First-principles data

- Nb2Cr intermetallic (space group I4/mmm, tetragonal): DFT-HSE06 N(E) within ~0.4 eV of EF 0.785 states/eV per atom